Computed values

one Hf atom on free-standing monolayer 1H-WSe2 with two neighbouring Se vacancies in the upper face (where it lands from below) was studied in r2SCAN+rVV10, where its Bader charge of Hf equals 1.52 e, its Hirshfeld moment of Hf equals 0.00 μB, its net spin moment equals 0.0 μB, its shortest Hf-Se distance equals 2.41 Å and its shortest Hf-W distance equals 2.62 Å. Within rev-vdW-DF2, the band of the Si-N stretch of NH2 bonded to Si (mixed with the motion of the slab's own bonds; 4 modes per cell) at the reacting site after the step N-H* + HfCl4 → N-HfCl3* + HCl on α-cristobalite SiO2(101) with 4.9 NH2 per nm² (1.6 nm² cell) (remark: such values missed their lab check in r2SCAN+rVV10; one of several forms of this termination; the product may have lower forms) is found to have a harmonic wavenumber (intensity-weighted mean) of 855 cm-1. Within DFT-r2SCAN, potassium diffusion by exchange with a vacancy in niobium disilicide (NbSi2) in P6222 (replacing silicon, with a silicon-site vacancy as its partner) is found to have a Bader charge of K (at the transition state) of 0.48 e, a magnetic moment of K (at the transition state) of 0 μB, a relaxation volume (at the transition state) of 14.4 Å³, a shortest K-Nb distance (at the transition state) of 2.70 Å and a shortest K-Si distance (at the transition state) of 2.77 Å. Within r2SCAN on HSE06 geometries, titanium replacing hafnium (Ti_Hf) in hafnium silicate (HfSiO4) in I41/amd (charge -1, spin 1/2, about D2d symmetry, nucleus: O with 1 Si at 1.63 Å and 2 Hf at 2.11 to 2.25 Å, 4.35 Å from the atom with the most spin, mean of 8 alike) (remark: the sign means little, as η is near 1) is found to have a quadrupole coupling eQVzz/h of ¹⁷O of -2.65 MHz. Within r2SCAN molecular dynamics, the recoil ejection of HfBr from the surface of Br-modified hydroxylated m-HfO2(-111) (2.3 terminal + 2.3 bridging OH/nm², 3.1 OH/nm² replaced by Br) (collective outward surface-normal recoil of 23.82 eV on HfBr with its co-shared ligands, 5 Hf-O, 1 Hf-Br and 1 Br-Hf substrate bonds, Hf 2.05 Å below the highest atom, 1.31 nm² cell, 0 K, one trajectory, ejecta = kicked atoms and ligands that came along, less those that separated) is found to have a kinetic energy of the departing fragment along the normal (at 13.3 fs) of 21.93 eV, a kinetic energy of the departing fragment along the normal (at 25.3 fs) of 18.94 eV, a kinetic energy of the departing fragment along the normal (at 38.8 fs) of 15.64 eV, a kinetic energy of the departing fragment along the normal (at 55.3 fs) of 12.17 eV, a kinetic energy of the departing fragment along the normal (at 73.3 fs) of 8.68 eV and a kinetic energy of the departing fragment along the normal (at 94.3 fs) of 5.06 eV. germanium solute at the Σ11[1-10](113) symmetrical tilt grain boundary in face-centered cubic copper (solute concentration at the boundary of 1 atom/0.85 nm²) was studied in RPBE (remark: the same calculation in r2SCAN missed its lab check), where its segregation energy from a substitutional site in bulk Cu (negative if bound) (most stable site) equals -0.12 eV. gaseous Hf(NMe2)(OH)3 (name: (dimethylamido)trihydroxohafnium) was studied in G0W0@ωB97X-D3(BJ)//ωB97X-D3(BJ) (remark: not checked against measurements), where its binding energy of occupied level 13 (counted from the highest, with levels of like energy grouped) equals 19.7 eV, its binding energy of occupied level 14 (counted from the highest, with levels of like energy grouped) equals 22.6 eV, its binding energy of occupied level 15 (counted from the highest, with levels of like energy grouped) equals 26.9 eV and its binding energy of occupied level 16 (counted from the highest, with levels of like energy grouped) equals 29.8 eV. An In atom (bonded to 5 O; 3.36 Å from the defect) at interstitial H (charge +1; as a hydroxyl; nearest metals Ga at 2.4 Å, Zn at 2.5 Å, In at 2.6 Å, In at 3.1 Å and Zn at 3.1 Å) in melt-quenched amorphous InGaZnO4 (quench rate 3 K/ps) was studied in DFT-r2SCAN (remark: such values missed their lab check, which had only other elements; a learned potential made the glass), where its quadrupole coupling C_Q of ¹¹⁵In equals 213 MHz and its field-gradient asymmetry η equals 0.78. Within rev-vdW-DF2, CH2CCH adsorbed on Pt(111) (remark: this method missed its lab check) is found to have a formation energy (against CH4(g) and H2(g)) of 2.76 eV. An ordered alloy with Zn on 1 of 16 Ru sites in Ru in P63/mmc (neutral Ru15Zn cell of symmetry P-6m2, in tension along [0001], other stresses relaxed) was studied in DFT-r2SCAN (remark: run without spin, though a magnetic state lies lower at the highest stress), where its transverse strain (perpendicular to the load and to [2-1-10], at 15% tensile strain) equals -2.9 % and its transverse strain (perpendicular to the load and to [2-1-10], at 17.5% tensile strain) equals -3.3 %. the reaction Al(dmap)Cl2* → Al(dmap)Cl* + Cl* on Al/Cu-terminated θ-CuAl2(101) (dmap: 1-dimethylamino-2-propoxide) was studied in harmonic transition-state theory on RPBE//rev-vdW-DF2, where its log10 of the forward rate constant in s⁻¹ (200 °C) equals 9.2, its log10 of the forward rate constant in s⁻¹ (300 °C) equals 9.8, its log10 of the forward rate constant in s⁻¹ (400 °C) equals 10.2, its log10 of the backward rate constant in s⁻¹ (300 °C, per site at unit coverages) equals 8.2 and its log10 of the reaction probability per collision from the gas (300 °C) equals -6.2. rhodium (111) surface, bare before adsorption, with 12.1 × 10¹⁴ S atoms/cm² adsorbed (0.75 nm² surface cell) was studied in r2SCAN+rVV10 (remark: a rebuilt layer, which a real surface needn't reach; r2SCAN+rVV10's magnetism here may be an artefact), where its number of broken back bonds in the cell equals 9.